Calculated properties

At the PBE level, the (010) surface of MnP-type PdGe in Pnma (7.2 Å film) shows an E_vac − E_F of 4.46 eV. At the PBEsol level, a (112̄0)-oriented surface of GaAlN₂ in P3m1, #156 (9.5 Å thick) shows an electron affinity (EA) of 3.63 eV. At the PBEsol level, a (001)-oriented surface of SrPtIn₂ in Cmcm, #63 (8.0 Å thick) (remark: doubtful: it includes the strain energy of another functional's geometry) shows a surface energy per unit area of 1.10 J/m2. According to r²SCAN, a (001)-oriented surface of Fe in Fm3̄m, #225 (8.5 Å thick) (remark: doubtful) has an E_vac − E_F of 4.98 eV. Measurements on Fe (Im-3m) find a work function of 4.4 eV ((001) face, approximate value). At the PBEsol level, a Si atom occupying a N lattice site (SiN) (next to 3 Al and 1 In) in InAlN₂ in Cm, #8 (ε_biaxial = +1%, strain plane (101̄0) in the ordered-cell basis, doping level 1/16) shows a unit-cell parameter a of 5.851 angstrom, a b-axis length of 3.340 angstrom, a unit cell dimension c of 5.503 angstrom, an average bond length at the dopant site (4 nearest neighbors) of 2.414 angstrom and a relative change in volume per atom of 2.932 %. According to PET-OMat-S+D3(BJ) (machine-learned potential), a sheet of HfSSe in C2/m (3 layers) has an energy of cleavage of 0.42 J/m2. At the r2SCAN+rVV10 level, a (112̄0)-oriented surface of Ca₂N in R3̄m, #166 (8.9 Å thick) (remark: doubtful: it includes the strain energy of another functional's geometry) shows a surface energy per unit area of 1.05 J/m2. At the PBEsol level, a (101̄0)-oriented surface of NaSrP in P6̄2m, #189 (13.3 Å thick) shows an electron affinity (EA) of 2.13 eV. At the LDA level, a neutral vacant Si site (VSi) (site 2 of 2) in TiNiSi₂ in P4/mmm, #123 (32-atom simulation cell, with respect to the elemental phases) (remark: doubtful: it includes the strain energy of another functional's geometry) shows a defect formation enthalpy ΔH_f of -0.85 eV. At the PBE level, KAg₃Se₂ in C2/m, #12 (remark: doubtful) shows a density of states within about 0.4 eV of the Fermi energy of 0.049 states/eV per atom. According to HSE06@PBE, a 2D slab of In₂SeS in P3̄m1, #164 (4 ML) has a calculated minimum direct energy gap of 1.495 eV. At the PBEsol level, a (100)-oriented surface of TiVO₄ in Cmmm, #65 (9.7 Å thick) shows an E_vac − E_F of 5.90 eV.